Calculated properties

compound  space group  case  functional  result
Ba3ZrTi2O9  P4/mmm, No. 123  +4.5% shear strain between [110] and [001]  DFT (r2SCAN)  mean distance to the nearest neighbour 2.160 Å; shortest distance from Zr to its first shell of neighbours 2.042 Å; longest distance from Zr to its first shell of neighbours 2.154 Å
zinc silicate phase II  -  +4.5% shear strain between [110] and [001]  DFT (PBE)  mean distance to the nearest neighbour 1.747 Å; shortest distance from Zn to its first shell of neighbours 1.974 Å; longest distance from Zn to its first shell of neighbours 2.022 Å
Rb3TaO8  I-42m, No. 121  +2.4% uniaxial strain along [100], other dimensions held  DFT (LDA)  mean distance to the nearest neighbour 1.838 Å; shortest distance from Rb to its first shell of neighbours 2.719 Å; longest distance from Rb to its first shell of neighbours 3.277 Å
Ti3Se5S  -  two-dimensional crystal, +0.5% biaxial strain in its plane  DFT (PBE)  mean distance to the nearest neighbour 2.503 Å; height between the outermost atoms 3.107 Å; shortest distance from Ti to its first shell of neighbours 2.421 Å; longest distance from Ti to its first shell of neighbours 2.584 Å